Simulation summary

1. Zn6SeS2Te3 (P31m): PET-MAD-S 1.6 (machine-learned potential) volume 24.5 Å³/atom
2. ordered W0.75Mo0.25O3 (P4mm), neutral W vacancy (V_{W}) (site 2 of 3), 32-atom cell, chemical potentials of the pure elements: revPBE (remark: doubtful: it includes the strain energy of another functional's geometry) defect formation energy 16.83 eV
3. Hf6In5 (P63/mmc): DFT-PBE density of states within about 0.4 eV of the Fermi level 0.912 states/eV per atom
4. ordered Ge0.125Si0.875 (R3): optB88-vdW density of states within about 0.4 eV of the Fermi level 0.114 states/eV per atom
5. CaSO4 (F-43m), neutral O vacancy (V_{O}), 24-atom cell, chemical potentials of the pure elements: DFT (LDA) (remark: doubtful: it includes the strain energy of another functional's geometry) defect formation energy 3.61 eV
6. chalcopyrite LiInSe2, (110) surface plane, thickness t = 8.4 Å: DFT-PBEsol surface energy 0.43 J/m2
7. Ba4F4I3Cl (I4mm): DFT-PBE (remark: doubtful: it includes the strain energy of another functional's geometry) energy of formation -3.03 eV/atom
8. Al2NP (R-3m): PET-OMat-S (machine-learned potential) energy of formation -0.48 eV/atom
9. FeNiB2 (Pmn21), (100) surface plane, thickness t = 9.2 Å: DFT-PBE (remark: doubtful) mean distance to the nearest neighbour 1.938 Å, distance between the film's outermost nuclei 7.725 Å, shortest distance between two atoms 1.790 Å
10. orthorhombic SrZrO3 (Pnma), (100) surface plane, thickness t = 8.7 Å: DFT-r2SCAN calculated smallest direct gap 4.107 eV
11. MgZn5O6 (P31m): SevenNet-l3i5 (machine-learned potential) volume 12.4 Å³/atom
12. Al (Fm-3m): PET-OMat-S (machine-learned potential) bulk modulus 76 GPa; vs observed: bulk modulus 75 GPa (293 K)
13. H4NF-I, O at the N position (O_{N}), substituted fraction x = 1/6: DFT-r2SCAN lattice constant a 4.416 Å, lattice constant c 7.217 Å, mean distance from the doped site to its 4 nearest neighbours 1.158 Å, change in volume per atom 1.352 %
14. SnGe3SSe3 (Pm), neutral Se vacancy (V_{Se}) (next to 1 Ge and 2 Sn), 32-atom simulation cell: HSE06@PBE calculated widest gap near the Fermi level 1.041 eV, calculated gap between filled and empty levels 1.041 eV
15. ordered Sb2Se2.5S0.5 (Cm): PBE+D3(BJ) volume 25.8 Å³/atom
16. LuTaO4 (P2/c), (001) surface plane, thickness t = 10.5 Å: DFT-PBEsol (remark: doubtful: it includes the strain energy of another functional's geometry) surface energy 1.44 J/m2
17. PtPd3SiGe3 (Pm), neutral Ge interstitial, 32-atom cell, from the pure elements: DFT-PBE defect formation energy 3.06 eV
18. TaNbC2 (C2/m), (010) surface, 7.9 Å film: DFT-r2SCAN work function 3.84 eV
19. LiAsSe2 (C2/m), (110) surface plane, thickness t = 10.9 Å: DFT-PBEsol electron affinity 4.63 eV
20. GaAlNAs (P3m1), (11-20) surface plane, thickness t = 3.6 Å: DFT-PBE surface energy 0.07 J/m2
21. Hf3Sb2S3 (P-62m), (10-10) surface, 12.5 Å film: DFT-PBE work function 4.34 eV
22. Ga2TeSe (R3m), sheet, 2 layers: HSE06@PBE (remark: doubtful) electron affinity 3.60 eV
23. orthorhombic PtSi, (010) surface plane, thickness t = 5.4 Å: DFT (LDA) density of states within about 0.4 eV of the Fermi level 0.421 states/eV per atom
24. Mg3P2 (Ia-3), neutral P vacancy (V_{P}) (site 2 of 2), 40-atom simulation cell: DFT-PBE mean outward shift of the defect site's first shell of neighbours -0.032 Å, largest shift of a host atom 0.170 Å